Calculated properties

1. SiC (P-6m2, no. 187): non-SCC DFTB (tight binding) ΔE relative to R3m 1314 meV per atom